Relaxed structures from a DFT study of Zn at the Σ3 (112)[1-10] symmetric tilt grain boundary in fcc Rh

They can include metastable forms and reference structures, such as a clean host or a free molecule. Learned potentials proposed many of the starting structures, and made any amorphous part.

A periodic cell (127 Rh and 1 Zn atoms), relaxed in r2SCAN with the first 24 atoms held:
128
Lattice="5.3749 6.5829 0 -5.3749 6.5829 0 0 0 25.2378" pbc="T T T"
Rh 0.672 1.58 0.533
Rh -2.016 8.163 0.533
Rh 0.672 8.163 0.533
Rh 3.359 8.163 0.533
Rh -3.359 6.036 1.347
Rh -0.672 6.036 1.347
Rh 2.016 6.036 1.347
Rh 4.703 6.036 1.347
Rh -2.016 3.812 1.971
Rh 0.672 3.812 1.971
Rh -2.016 10.395 1.971
Rh 0.672 10.395 1.971
Rh -4.703 7.104 23.267
Rh -2.016 7.104 23.267
Rh 0.672 7.104 23.267
Rh 3.359 7.104 23.267
Rh -0.672 2.744 23.891
Rh 2.016 2.744 23.891
Rh -0.672 9.327 23.891
Rh 2.016 9.327 23.891
Rh -2.016 4.871 24.705
Rh 0.672 4.871 24.705
Rh 3.359 4.871 24.705
Rh 0.672 11.454 24.705
Rh -0.672 1.644 2.816
Rh -3.36 8.225 2.816
Rh -0.672 8.227 2.815
Rh 2.016 8.225 2.816
Rh -4.704 6.02 3.644
Rh -2.015 6.018 3.643
Rh 0.671 6.018 3.644
Rh 3.36 6.02 3.645
Rh -0.673 3.829 4.335
Rh 2.015 3.83 4.334
Rh -0.673 10.411 4.335
Rh 2.014 10.413 4.334
Rh -2.015 8.224 5.147
Rh 0.67 8.225 5.148
Rh 0.674 1.641 5.155
Rh 3.356 8.223 5.155
Rh -3.361 6.03 5.953
Rh -0.673 6.034 5.953
Rh 2.015 6.03 5.953
Rh 4.702 6.032 5.957
Rh -2.017 3.829 6.661
Rh 0.673 3.829 6.661
Rh -2.014 10.41 6.67
Rh 0.67 10.41 6.669
Rh -0.673 1.645 7.47
Rh -3.363 8.218 7.467
Rh -0.673 8.221 7.472
Rh 2.016 8.218 7.467
Rh -4.701 6.033 8.286
Rh -2.012 6.033 8.283
Rh 0.668 6.033 8.283
Rh 3.357 6.033 8.286
Rh -0.673 3.838 8.972
Rh 2.015 3.841 8.975
Rh -0.673 10.421 8.988
Rh 2.013 10.424 8.975
Rh 0.671 1.641 9.802
Rh -2.024 8.212 9.806
Rh 0.677 8.211 9.805
Rh 3.356 8.224 9.803
Rh -0.673 6.032 10.616
Rh 4.702 6.047 10.647
Rh -3.354 6.061 10.649
Rh 2.008 6.06 10.649
Rh -2.02 3.828 11.277
Rh 0.674 3.828 11.277
Rh -2.015 10.412 11.273
Rh 0.67 10.413 11.272
Rh -0.674 1.702 12.09
Rh -3.378 8.286 12.084
Zn -0.673 8.3 12.1
Rh 2.03 8.287 12.084
Rh -3.365 5.002 13.153
Rh -0.675 5.008 13.15
Rh 2.015 5.003 13.153
Rh -0.674 11.581 13.158
Rh -4.7 7.125 13.97
Rh -2.021 7.142 13.956
Rh 0.675 7.141 13.956
Rh 3.353 7.125 13.97
Rh -0.673 2.773 14.589
Rh 2.011 2.772 14.584
Rh -0.674 9.359 14.64
Rh 2.016 9.354 14.584
Rh -2.017 4.939 15.433
Rh 0.669 4.938 15.433
Rh 3.355 4.938 15.441
Rh 0.672 11.521 15.441
Rh -0.673 7.154 16.246
Rh -3.36 7.145 16.267
Rh 2.013 7.145 16.266
Rh 4.701 7.145 16.262
Rh -2.017 2.752 16.952
Rh 0.67 2.751 16.953
Rh -2.02 9.332 16.966
Rh 0.673 9.332 16.966
Rh -3.358 4.938 17.771
Rh -0.673 4.939 17.767
Rh 2.011 4.938 17.771
Rh -0.673 11.52 17.771
Rh -4.702 7.129 18.567
Rh -2.014 7.127 18.573
Rh 0.67 7.127 18.573
Rh 3.357 7.129 18.567
Rh -0.673 2.747 19.284
Rh 2.014 2.748 19.285
Rh -0.674 9.33 19.29
Rh 2.015 9.331 19.285
Rh -2.015 4.937 20.089
Rh 0.67 4.937 20.089
Rh 3.359 4.94 20.09
Rh 0.671 11.523 20.09
Rh -3.36 7.126 20.9
Rh -0.672 7.126 20.903
Rh 2.015 7.126 20.901
Rh 4.702 7.126 20.9
Rh -2.015 2.729 21.596
Rh 0.671 2.729 21.596
Rh -2.017 9.313 21.595
Rh 0.673 9.313 21.595
Rh -3.36 4.937 22.423
Rh -0.672 4.937 22.423
Rh 2.015 4.937 22.423
Rh -0.672 11.52 22.422

A periodic cell (127 Rh and 1 Zn atoms), relaxed in r2SCAN with the first 24 atoms held:
128
Lattice="5.3749 6.5829 0 -5.3749 6.5829 0 0 0 25.2378" pbc="T T T"
Rh 0.672 1.58 0.533
Rh -2.016 8.163 0.533
Rh 0.672 8.163 0.533
Rh 3.359 8.163 0.533
Rh -3.359 6.036 1.347
Rh -0.672 6.036 1.347
Rh 2.016 6.036 1.347
Rh 4.703 6.036 1.347
Rh -2.016 3.812 1.971
Rh 0.672 3.812 1.971
Rh -2.016 10.395 1.971
Rh 0.672 10.395 1.971
Rh -4.703 7.104 23.267
Rh -2.016 7.104 23.267
Rh 0.672 7.104 23.267
Rh 3.359 7.104 23.267
Rh -0.672 2.744 23.891
Rh 2.016 2.744 23.891
Rh -0.672 9.327 23.891
Rh 2.016 9.327 23.891
Rh -2.016 4.871 24.705
Rh 0.672 4.871 24.705
Rh 3.359 4.871 24.705
Rh 0.672 11.454 24.705
Rh -0.672 1.645 2.818
Rh -3.36 8.225 2.814
Rh -0.672 8.231 2.817
Rh 2.017 8.226 2.814
Rh -4.704 6.021 3.649
Rh -2.016 6.024 3.642
Rh 0.673 6.023 3.642
Rh 3.36 6.02 3.649
Rh -0.673 3.84 4.338
Rh 2.01 3.832 4.328
Rh -0.673 10.416 4.341
Rh 2.018 10.415 4.328
Rh -2.013 8.231 5.148
Rh 0.668 8.231 5.148
Rh 0.672 1.647 5.152
Rh 3.358 8.229 5.152
Rh -0.673 6.033 5.949
Rh -3.361 6.041 5.959
Rh 2.014 6.04 5.958
Rh 4.701 6.028 5.967
Rh -2.016 3.837 6.664
Rh 0.671 3.837 6.664
Rh -2.023 10.414 6.669
Rh 0.679 10.414 6.668
Rh -0.673 1.64 7.475
Rh -3.353 8.238 7.469
Rh -0.674 8.229 7.474
Rh 2.006 8.238 7.469
Rh -4.703 6.039 8.292
Rh -2.016 6.043 8.281
Rh 0.674 6.043 8.281
Rh 3.359 6.037 8.291
Rh -0.673 3.854 8.979
Rh 1.99 3.855 8.977
Zn -0.673 10.433 8.974
Rh 2.038 10.438 8.976
Rh 0.67 1.646 9.807
Rh -2.019 8.227 9.802
Rh 0.671 8.227 9.802
Rh 3.358 8.229 9.807
Rh -3.363 6.062 10.647
Rh -0.672 6.061 10.645
Rh 2.017 6.062 10.645
Rh 4.702 6.077 10.657
Rh -2.02 3.832 11.279
Rh 0.674 3.831 11.279
Rh -2.01 10.431 11.259
Rh 0.664 10.43 11.259
Rh -0.674 1.712 12.089
Rh -3.359 8.298 12.085
Rh -0.674 8.302 12.08
Rh 2.012 8.297 12.084
Rh -3.361 5.001 13.149
Rh -0.674 5.003 13.149
Rh 2.014 5.001 13.149
Rh -0.674 11.584 13.142
Rh -4.705 7.129 13.965
Rh -2.018 7.124 13.959
Rh 0.672 7.125 13.958
Rh 3.36 7.129 13.965
Rh -0.673 2.77 14.586
Rh 2.015 2.769 14.591
Rh -0.674 9.35 14.589
Rh 2.013 9.351 14.592
Rh -2.016 4.937 15.433
Rh 0.67 4.937 15.432
Rh 3.358 4.936 15.43
Rh 0.67 11.518 15.431
Rh -3.36 7.144 16.259
Rh -0.673 7.142 16.259
Rh 2.014 7.144 16.259
Rh 4.702 7.143 16.259
Rh -2.017 2.749 16.953
Rh 0.671 2.748 16.953
Rh -2.016 9.33 16.953
Rh 0.67 9.33 16.953
Rh -3.361 4.936 17.765
Rh -0.673 4.937 17.768
Rh 2.015 4.936 17.765
Rh -0.673 11.519 17.765
Rh -4.703 7.127 18.57
Rh -2.016 7.127 18.57
Rh 0.672 7.127 18.571
Rh 3.359 7.127 18.57
Rh -0.673 2.747 19.282
Rh 2.015 2.747 19.284
Rh -0.673 9.329 19.284
Rh 2.014 9.329 19.284
Rh -2.016 4.937 20.087
Rh 0.672 4.937 20.087
Rh 3.359 4.937 20.087
Rh 0.671 11.52 20.087
Rh -3.36 7.125 20.901
Rh -0.672 7.124 20.902
Rh 2.015 7.125 20.901
Rh 4.703 7.124 20.901
Rh -2.016 2.729 21.593
Rh 0.672 2.729 21.593
Rh -2.016 9.312 21.593
Rh 0.672 9.312 21.594
Rh -3.359 4.936 22.421
Rh -0.672 4.936 22.423
Rh 2.015 4.937 22.421
Rh -0.672 11.518 22.421

A periodic cell (127 Rh and 1 Zn atoms), relaxed in r2SCAN with the first 24 atoms held:
128
Lattice="5.3749 6.5829 0 -5.3749 6.5829 0 0 0 25.2378" pbc="T T T"
Rh 0.672 1.58 0.533
Rh -2.016 8.163 0.533
Rh 0.672 8.163 0.533
Rh 3.359 8.163 0.533
Rh -3.359 6.036 1.347
Rh -0.672 6.036 1.347
Rh 2.016 6.036 1.347
Rh 4.703 6.036 1.347
Rh -2.016 3.812 1.971
Rh 0.672 3.812 1.971
Rh -2.016 10.395 1.971
Rh 0.672 10.395 1.971
Rh -4.703 7.104 23.267
Rh -2.016 7.104 23.267
Rh 0.672 7.104 23.267
Rh 3.359 7.104 23.267
Rh -0.672 2.744 23.891
Rh 2.016 2.744 23.891
Rh -0.672 9.327 23.891
Rh 2.016 9.327 23.891
Rh -2.016 4.871 24.705
Rh 0.672 4.871 24.705
Rh 3.359 4.871 24.705
Rh 0.672 11.454 24.705
Rh -0.672 1.645 2.817
Rh -3.359 8.227 2.816
Rh -0.672 8.227 2.816
Rh 2.016 8.228 2.817
Rh -4.704 6.021 3.644
Rh -2.015 6.018 3.643
Rh 0.673 6.02 3.644
Rh 3.36 6.017 3.645
Rh -0.67 3.832 4.344
Rh 2.016 3.83 4.336
Rh -0.674 10.413 4.335
Rh 2.011 10.415 4.344
Rh 0.671 1.642 5.149
Rh 0.672 8.225 5.148
Rh -2.016 8.228 5.154
Rh 3.359 8.226 5.15
Rh -3.362 6.037 5.952
Rh -0.672 6.037 5.952
Rh 2.015 6.034 5.958
Rh 4.7 6.035 5.958
Rh -2.016 3.838 6.673
Rh 0.67 3.833 6.662
Rh -2.015 10.416 6.678
Rh 0.673 10.416 6.661
Rh -0.673 1.641 7.471
Rh -3.359 8.226 7.47
Rh -0.675 8.227 7.47
Rh 2.013 8.223 7.471
Rh -4.704 6.036 8.293
Rh -2.015 6.029 8.282
Rh 0.673 6.036 8.293
Rh 3.359 6.024 8.297
Rh -0.673 3.848 8.974
Rh 2.006 3.84 8.991
Rh -0.665 10.424 8.991
Rh 2.014 10.432 8.974
Rh 0.677 1.645 9.807
Rh -2.017 8.216 9.791
Rh 0.664 8.227 9.808
Rh 3.357 8.222 9.807
Rh 2.015 6.062 10.647
Rh 4.702 6.063 10.647
Rh -3.358 6.066 10.657
Rh -0.675 6.066 10.657
Rh -2.017 3.836 11.276
Rh 0.646 3.827 11.275
Zn -2.017 10.41 11.265
Rh 0.694 10.409 11.275
Rh -0.678 1.709 12.093
Rh -3.371 8.311 12.077
Rh -0.664 8.311 12.077
Rh 2.017 8.292 12.094
Rh 2.019 5.001 13.139
Rh -0.681 11.584 13.139
Rh -3.369 5.004 13.152
Rh -0.668 5.004 13.152
Rh -2.017 7.134 13.943
Rh -4.697 7.129 13.963
Rh 0.663 7.129 13.962
Rh 3.358 7.113 13.957
Rh -0.674 2.771 14.588
Rh 2.012 2.76 14.596
Rh -0.673 9.343 14.596
Rh 2.014 9.354 14.589
Rh -2.017 4.938 15.429
Rh 0.67 4.935 15.432
Rh 3.357 4.929 15.418
Rh 0.67 11.517 15.432
Rh -3.358 7.143 16.262
Rh -0.676 7.143 16.261
Rh 2.011 7.141 16.253
Rh 4.704 7.141 16.253
Rh -2.017 2.746 16.95
Rh 0.67 2.746 16.954
Rh -2.017 9.331 16.955
Rh 0.671 9.329 16.954
Rh -3.362 4.936 17.761
Rh -0.672 4.936 17.761
Rh 2.015 4.935 17.765
Rh -0.674 11.518 17.764
Rh -4.705 7.126 18.569
Rh -2.016 7.126 18.572
Rh 0.673 7.126 18.569
Rh 3.359 7.126 18.566
Rh -0.674 2.746 19.283
Rh 2.014 2.746 19.284
Rh -0.673 9.329 19.284
Rh 2.015 9.329 19.283
Rh -2.016 4.936 20.085
Rh 0.671 4.936 20.086
Rh 3.359 4.938 20.086
Rh 0.672 11.519 20.086
Rh -3.359 7.124 20.901
Rh -0.673 7.124 20.901
Rh 2.014 7.125 20.899
Rh 4.703 7.124 20.899
Rh -2.016 2.729 21.593
Rh 0.671 2.729 21.593
Rh -2.016 9.312 21.593
Rh 0.672 9.312 21.594
Rh -3.36 4.936 22.421
Rh -0.671 4.936 22.421
Rh 2.016 4.936 22.421
Rh -0.672 11.519 22.422

A periodic cell (127 Rh and 1 Zn atoms), relaxed in r2SCAN with the first 24 atoms held:
128
Lattice="5.3749 6.5829 0 -5.3749 6.5829 0 0 0 25.2378" pbc="T T T"
Rh 0.672 1.58 0.533
Rh -2.016 8.163 0.533
Rh 0.672 8.163 0.533
Rh 3.359 8.163 0.533
Rh -3.359 6.036 1.347
Rh -0.672 6.036 1.347
Rh 2.016 6.036 1.347
Rh 4.703 6.036 1.347
Rh -2.016 3.812 1.971
Rh 0.672 3.812 1.971
Rh -2.016 10.395 1.971
Rh 0.672 10.395 1.971
Rh -4.703 7.104 23.267
Rh -2.016 7.104 23.267
Rh 0.672 7.104 23.267
Rh 3.359 7.104 23.267
Rh -0.672 2.744 23.891
Rh 2.016 2.744 23.891
Rh -0.672 9.327 23.891
Rh 2.016 9.327 23.891
Rh -2.016 4.871 24.705
Rh 0.672 4.871 24.705
Rh 3.359 4.871 24.705
Rh 0.672 11.454 24.705
Rh -0.672 1.645 2.815
Rh -3.36 8.23 2.814
Rh -0.672 8.227 2.814
Rh 2.017 8.23 2.814
Rh -4.705 6.024 3.641
Rh -2.018 6.025 3.648
Rh 0.673 6.025 3.648
Rh 3.361 6.024 3.641
Rh -0.673 3.834 4.334
Rh 2.014 3.835 4.332
Rh -0.673 10.421 4.334
Rh 2.015 10.418 4.332
Rh -2.015 8.235 5.146
Rh 0.671 8.236 5.146
Rh 0.671 1.65 5.151
Rh 3.359 8.232 5.15
Rh -3.356 6.044 5.941
Rh 2.009 6.044 5.941
Rh 4.701 6.045 5.956
Rh -0.673 6.051 5.957
Rh -2.016 3.843 6.663
Rh 0.673 3.843 6.663
Rh -2.014 10.425 6.658
Rh 0.671 10.425 6.658
Rh -0.673 1.648 7.478
Rh -3.361 8.232 7.47
Rh -0.673 8.236 7.472
Rh 2.016 8.232 7.47
Rh -4.705 6.045 8.279
Rh 3.36 6.044 8.279
Rh -2.019 6.052 8.281
Rh 0.675 6.052 8.281
Rh -0.674 3.864 8.97
Rh 2.021 3.866 8.969
Rh 2.008 10.449 8.969
Rh -0.673 10.45 8.967
Rh 0.674 1.655 9.805
Rh -2.019 8.24 9.804
Rh 0.673 8.241 9.803
Rh 3.355 8.238 9.805
Rh -3.349 6.069 10.644
Rh 2.002 6.069 10.645
Rh -0.673 6.077 10.656
Zn 4.702 6.1 10.7
Rh -2.021 3.847 11.258
Rh 0.673 3.847 11.259
Rh -2.023 10.435 11.26
Rh 0.675 10.435 11.26
Rh -0.674 1.755 12.109
Rh -3.367 8.31 12.091
Rh -0.674 8.318 12.085
Rh 2.018 8.311 12.091
Rh -3.365 4.978 13.156
Rh -0.675 4.976 13.154
Rh 2.016 4.977 13.157
Rh -0.675 11.527 13.172
Rh -4.704 7.103 13.952
Rh -2.015 7.109 13.951
Rh 0.668 7.108 13.951
Rh 3.357 7.103 13.952
Rh -0.674 2.748 14.605
Rh 2.011 2.746 14.598
Rh -0.674 9.32 14.614
Rh 2.015 9.329 14.598
Rh -2.018 4.92 15.435
Rh 0.67 4.92 15.436
Rh 3.357 4.918 15.444
Rh 0.67 11.501 15.444
Rh -3.36 7.126 16.256
Rh -0.674 7.129 16.255
Rh 2.013 7.126 16.256
Rh 4.701 7.128 16.255
Rh -2.017 2.732 16.959
Rh 0.67 2.732 16.96
Rh -2.019 9.314 16.963
Rh 0.672 9.314 16.963
Rh -3.359 4.922 17.772
Rh -0.674 4.923 17.77
Rh 2.013 4.922 17.771
Rh -0.673 11.505 17.771
Rh -4.703 7.114 18.569
Rh -2.016 7.114 18.569
Rh 0.671 7.114 18.569
Rh 3.358 7.114 18.569
Rh -0.673 2.735 19.288
Rh 2.013 2.736 19.288
Rh -0.673 9.318 19.288
Rh 2.016 9.318 19.288
Rh -2.016 4.929 20.09
Rh 0.671 4.929 20.09
Rh 3.359 4.929 20.09
Rh 0.671 11.511 20.09
Rh -3.36 7.118 20.901
Rh -0.672 7.118 20.901
Rh 2.015 7.118 20.901
Rh 4.702 7.118 20.901
Rh -2.016 2.723 21.596
Rh 0.671 2.723 21.596
Rh -2.016 9.306 21.596
Rh 0.672 9.306 21.596
Rh -3.359 4.933 22.423
Rh -0.672 4.933 22.423
Rh 2.015 4.933 22.423
Rh -0.673 11.517 22.423

A periodic cell (127 Rh and 1 Zn atoms), relaxed in r2SCAN with the first 24 atoms held:
128
Lattice="5.3749 6.5829 0 -5.3749 6.5829 0 0 0 25.2378" pbc="T T T"
Rh 0.672 1.58 0.533
Rh -2.016 8.163 0.533
Rh 0.672 8.163 0.533
Rh 3.359 8.163 0.533
Rh -3.359 6.036 1.347
Rh -0.672 6.036 1.347
Rh 2.016 6.036 1.347
Rh 4.703 6.036 1.347
Rh -2.016 3.812 1.971
Rh 0.672 3.812 1.971
Rh -2.016 10.395 1.971
Rh 0.672 10.395 1.971
Rh -4.703 7.104 23.267
Rh -2.016 7.104 23.267
Rh 0.672 7.104 23.267
Rh 3.359 7.104 23.267
Rh -0.672 2.744 23.891
Rh 2.016 2.744 23.891
Rh -0.672 9.327 23.891
Rh 2.016 9.327 23.891
Rh -2.016 4.871 24.705
Rh 0.672 4.871 24.705
Rh 3.359 4.871 24.705
Rh 0.672 11.454 24.705
Rh -0.67 1.646 2.819
Rh -3.358 8.229 2.814
Rh -0.672 8.23 2.814
Rh 2.014 8.229 2.819
Rh -4.703 6.022 3.644
Rh -2.015 6.026 3.648
Rh 0.672 6.023 3.644
Rh 3.36 6.025 3.646
Rh -0.672 3.839 4.331
Rh 2.016 3.836 4.339
Rh -0.674 10.42 4.339
Rh 2.015 10.422 4.332
Rh 0.669 1.652 5.141
Rh 0.674 8.235 5.141
Rh -2.015 8.233 5.151
Rh 3.359 8.238 5.152
Rh -3.357 6.046 5.953
Rh -0.675 6.046 5.954
Rh 2.013 6.044 5.957
Rh 4.705 6.044 5.957
Rh -2.014 3.836 6.667
Rh 0.671 3.842 6.667
Rh -2.014 10.419 6.677
Rh 0.676 10.425 6.667
Rh -0.67 1.652 7.468
Rh -3.368 8.231 7.469
Rh -0.663 8.232 7.469
Rh 2.014 8.235 7.469
Rh -2.014 6.049 8.299
Rh 3.361 6.045 8.293
Rh -4.691 6.054 8.284
Rh 0.663 6.055 8.284
Rh -0.67 3.859 8.976
Rh 2.015 3.86 8.979
Rh -0.67 10.442 8.979
Rh 2.016 10.442 8.977
Rh 0.665 1.648 9.807
Zn -2.016 8.228 9.762
Rh 0.68 8.231 9.806
Rh 3.36 8.236 9.806
Rh -0.662 6.067 10.648
Rh -3.369 6.067 10.651
Rh 2.019 6.068 10.654
Rh 4.7 6.069 10.655
Rh -2.015 3.846 11.268
Rh 0.68 3.836 11.277
Rh -2.014 10.402 11.27
Rh 0.665 10.418 11.277
Rh -0.671 1.717 12.092
Rh -3.358 8.302 12.071
Rh -0.672 8.301 12.071
Rh 2.016 8.3 12.092
Rh -3.358 5.005 13.151
Rh -0.673 5.006 13.151
Rh 2.019 5.006 13.155
Rh -0.676 11.589 13.154
Rh -4.695 7.136 13.963
Rh -2.015 7.139 13.95
Rh 0.667 7.136 13.963
Rh 3.36 7.129 13.963
Rh -0.67 2.774 14.595
Rh 2.016 2.777 14.598
Rh -0.672 9.36 14.598
Rh 2.015 9.357 14.595
Rh -2.015 4.944 15.433
Rh 0.673 4.945 15.433
Rh 3.36 4.946 15.438
Rh 0.672 11.528 15.432
Rh -3.359 7.152 16.26
Rh -0.672 7.152 16.26
Rh 2.016 7.15 16.262
Rh 4.704 7.151 16.262
Rh -2.015 2.755 16.955
Rh 0.671 2.756 16.957
Rh -2.015 9.338 16.956
Rh 0.673 9.339 16.957
Rh -3.359 4.943 17.766
Rh -0.671 4.943 17.767
Rh 2.015 4.943 17.769
Rh -0.671 11.525 17.769
Rh -4.701 7.133 18.571
Rh -2.014 7.131 18.572
Rh 0.672 7.133 18.571
Rh 3.361 7.133 18.572
Rh -0.672 2.753 19.285
Rh 2.016 2.752 19.285
Rh -0.673 9.335 19.284
Rh 2.016 9.335 19.285
Rh -2.015 4.941 20.089
Rh 0.672 4.942 20.088
Rh 3.36 4.942 20.089
Rh 0.673 11.525 20.088
Rh -3.359 7.129 20.902
Rh -0.671 7.128 20.903
Rh 2.016 7.128 20.901
Rh 4.704 7.128 20.901
Rh -2.015 2.732 21.594
Rh 0.672 2.733 21.594
Rh -2.015 9.316 21.594
Rh 0.673 9.316 21.594
Rh -3.359 4.938 22.422
Rh -0.672 4.938 22.422
Rh 2.016 4.938 22.422
Rh -0.672 11.521 22.422

A periodic cell (128 Rh and 1 Zn atoms), relaxed in r2SCAN with the first 24 atoms held:
129
Lattice="5.3749 6.5829 0 -5.3749 6.5829 0 0 0 25.2378" pbc="T T T"
Rh 0.672 1.58 0.533
Rh -2.016 8.163 0.533
Rh 0.672 8.163 0.533
Rh 3.359 8.163 0.533
Rh -3.359 6.036 1.347
Rh -0.672 6.036 1.347
Rh 2.016 6.036 1.347
Rh 4.703 6.036 1.347
Rh -2.016 3.812 1.971
Rh 0.672 3.812 1.971
Rh -2.016 10.395 1.971
Rh 0.672 10.395 1.971
Rh -4.703 7.104 23.267
Rh -2.016 7.104 23.267
Rh 0.672 7.104 23.267
Rh 3.359 7.104 23.267
Rh -0.672 2.744 23.891
Rh 2.016 2.744 23.891
Rh -0.672 9.327 23.891
Rh 2.016 9.327 23.891
Rh -2.016 4.871 24.705
Rh 0.672 4.871 24.705
Rh 3.359 4.871 24.705
Rh 0.672 11.454 24.705
Rh -0.672 1.651 2.805
Rh -3.359 8.234 2.804
Rh -0.672 8.235 2.803
Rh 2.016 8.236 2.803
Rh -4.703 6.032 3.627
Rh -2.014 6.031 3.619
Rh 0.672 6.03 3.61
Rh 3.357 6.031 3.619
Rh -0.672 3.843 4.312
Rh 2.012 3.843 4.313
Rh -0.674 10.427 4.312
Rh 2.015 10.428 4.312
Rh 0.671 1.661 5.128
Rh -2.017 8.243 5.128
Rh 0.671 8.244 5.125
Rh 3.359 8.243 5.127
Rh -3.356 6.058 5.908
Rh -0.661 6.053 5.895
Rh 2.001 6.053 5.895
Rh 4.697 6.058 5.908
Rh -2.008 3.852 6.624
Rh 0.671 3.856 6.632
Rh -2.024 10.435 6.624
Rh 0.671 10.437 6.624
Rh -0.669 8.256 7.436
Rh 2.011 8.255 7.436
Rh -0.672 1.671 7.45
Rh -3.363 8.254 7.45
Rh -4.704 6.073 8.193
Rh -1.976 6.072 8.167
Rh 0.671 6.076 8.24
Rh 3.318 6.072 8.167
Rh -0.665 3.881 8.938
Rh 2.004 3.881 8.938
Rh -0.677 10.456 8.913
Rh 2.017 10.457 8.913
Rh 0.67 1.677 9.805
Rh -2.004 8.267 9.775
Rh 0.67 8.265 9.79
Rh 3.343 8.267 9.775
Rh -3.223 6.035 10.385
Rh 4.563 6.034 10.384
Rh -0.651 6.11 10.629
Rh 1.991 6.109 10.628
Rh -2.013 3.881 11.213
Rh 0.669 3.887 11.233
Rh -2.022 10.463 11.212
Rh 0.67 10.473 11.232
Rh -0.72 1.853 12.142
Zn -4.706 6.41 12.123
Rh -0.677 8.341 12.102
Rh 2.016 8.341 12.102
Rh -3.315 8.436 12.142
Rh -3.269 4.81 13.234
Rh -0.672 4.977 13.165
Rh 2.009 4.977 13.165
Rh -0.768 11.393 13.233
Rh -2.033 7.106 13.988
Rh 0.67 7.109 13.96
Rh 3.374 7.105 13.988
Rh -4.704 7.269 14.238
Rh -0.7 2.79 14.657
Rh 2.039 2.791 14.657
Rh -0.669 9.291 14.683
Rh 2.009 9.29 14.682
Rh -2.019 4.932 15.495
Rh 0.669 4.938 15.471
Rh 3.358 4.931 15.495
Rh 0.669 11.506 15.492
Rh -0.669 7.121 16.294
Rh 2.01 7.12 16.293
Rh -3.327 7.125 16.353
Rh 4.668 7.125 16.352
Rh -2.021 2.738 17.014
Rh 0.671 2.741 17.004
Rh -2.012 9.32 17.014
Rh 0.671 9.311 17.012
Rh -3.355 4.925 17.816
Rh -0.666 4.922 17.811
Rh 2.007 4.922 17.811
Rh -0.678 11.508 17.815
Rh -4.704 7.118 18.616
Rh -2.003 7.119 18.62
Rh 0.671 7.115 18.604
Rh 3.345 7.119 18.619
Rh -0.673 2.738 19.32
Rh 2.014 2.738 19.32
Rh -0.671 9.322 19.323
Rh 2.013 9.322 19.323
Rh -2.014 4.931 20.118
Rh 0.671 4.93 20.122
Rh 3.356 4.931 20.118
Rh 0.671 11.514 20.116
Rh -3.358 7.12 20.924
Rh -0.668 7.119 20.931
Rh 2.011 7.119 20.93
Rh 4.7 7.12 20.924
Rh -2.015 2.724 21.614
Rh 0.672 2.723 21.614
Rh -2.016 9.306 21.613
Rh 0.672 9.309 21.615
Rh -3.359 4.934 22.436
Rh -0.672 4.933 22.438
Rh 2.015 4.932 22.437
Rh -0.673 11.517 22.436
